DFT results

formula	case	functional	remark	log10 γ (reaction probability per gas-phase collision with the surface, no blocking by the layer, 300 °C)
*SiH4 → *SiH3 + *H on Mo(110) predosed with iodine to 6.2 atoms nm⁻²	1.12 nm² of surface per periodic cell	harmonic transition-state theory on RPBE//rev-vdW-DF2	any barrier to entering the layer is left out; the saddle is mainly another motion than the bond's breaking	-9.7